Computed values

Formula, Symmetry, System, Method, Result, experiment
BaCaLaZnO4F, Fmmm, -, PBE0, formation energy per atom -2.93 eV atom⁻¹, -
KLuGa2S5, P-4m2, -, r²SCAN+rVV10, magnetic moment per atom 0.00 μB/atom, -
AuAl(101) surface, P21/c, -, r2SCAN, work function Φ 4.51 eV, -
chalcopyrite CdSnAs2, -, -, HSE06, computed E_gap 0.27 eV, "band gap = 0.26 eV (chalcopyrite, 298 K)"
CsTaWN4, P31m, -, r²SCAN+rVV10, formation energy per atom -0.86 eV atom⁻¹, -
Lu2O2Te, I4/mmm, -, HSE06, computed E_gap 1.24 eV, -
Re2AlB2, Cmmm, -, r2SCAN, calculated density 13.23 g cm⁻³; energy above the convex hull of competing phases 167 meV atom⁻¹; E_coh per atom 6.46 eV atom⁻¹; electronic density of states at the Fermi level N(EF) 0.27 per eV per atom, -
Si2P2H7, P-1, neutral vacant Si site, r2SCAN, change in net magnetic moment per vacancy 0.00 μB, -
MoRe2As7, Fmm2, -, r²SCAN+rVV10, calculated density 9.77 g cm⁻³; energy above the convex hull of competing phases -55 meV atom⁻¹; E_coh per atom 4.56 eV atom⁻¹, -
Ir4SnSb3, Pmm2, -, RPBE, RPBE-calculated hydrogen adsorption energy ΔE_H* -0.57 eV; RPBE-calculated sulfur adsorption energy ΔE_S* -0.59 eV; RPBE adsorption energy of H relative to that of S 0.02 eV, -
double perovskite Ba2MgTeO6, -, -, "r²SCAN+U, scaled to measurement", Mn²⁺ emission energy (r2SCAN+U) 2.25 eV, -
Li3LuO3, P21/m, -, HSE06, computed E_gap 6.27 eV, -